## cesium hexafluoroarsenate (CsAsF6) (R-3, no. 148), keeping the CsSbF6 lattice
GGA-PBEsol results
remark: doubtful
min. optical phonon freq. at Γ (imag. as negative): 55.50 cm-1

## L10 AuCu (P4/mmm), +1% biaxial strain in the (001) plane
GGA-PBEsol results
remark: doubtful
strain along the (001) plane normal: -1.713 %